DFT results

zinc-blende cadmium telluride [F-43m]; DFT-PBE; reciprocal of the direction-averaged inverse hole effective mass: 0.136 m₀ [experiment: hole mass 0.63 m_e (zincblende, 300 K)]
cubic TiSiO4 (titanium orthosilicate) [F-43m]; DFT-r2SCAN (remark: doubtful); reciprocal of the direction-averaged inverse hole effective mass: 1.650 m₀